[r²SCAN] V2FePtN (P4/mmm): total magnetic moment per atom = 0.17 Bohr magnetons per atom
[r²SCAN] ZnVMg14 (#187): mean atoms-in-molecules (AIM) charge on V = -4.54 e, mean atoms-in-molecules (AIM) charge on Zn = -2.42 e
[r²SCAN] Pd2ZrGa (Pmmn): intraband plasma frequency = 3.45 eV, RMS Fermi velocity = 3.32 ×10⁵ m/s, ρλ = 15.4 ×10⁻¹⁶ Ω m², lowest free-carrier plasma energy = 3.36 eV, maximum Drude plasma frequency = 3.55 eV, product of bulk resistivity and mean free path (ρ0λ) along the optimal axis = 14.0 ×10⁻¹⁶ Ω m²
[r²SCAN+rVV10] Sn3KAs3 (#62): occupied As 4s band center relative to the valence band maximum = -10.79 eV, number of electrons in occupied 4p states per As atom = 3.7, occupied As 4p band center relative to the valence band maximum = -2.96 eV